Simulation summary

Task: estimate the PBE result for ordered Ge₁.₅Si₁.₅N₄ (space group C2) ((010)-plane biaxial strain: +1.2%).
Answer: longest distance from Ge to its first shell of neighbours 1.891 Å and strain normal to the (010) plane -1.241 %

Q: What does PBE give for Pt₂PdNiGe₄ (space group Pm) (under 1.5 GPa)?
A: The longest distance from Ge to its first shell of neighbours is 2.924 Å and the change in volume is -1.074 %.

Q: What does r2SCAN give for TiSi2-type TiGe₂?
A: The longest distance from Ge to its first shell of neighbours is 2.911 Å.

Task: estimate the PBEsol result for Pt₃PdGe₂Si₂ (space group Pm) ((001)-plane biaxial strain: +3%).
Answer: longest distance from Ge to its first shell of neighbours 3.061 Å and strain normal to the (001) plane -3.075 %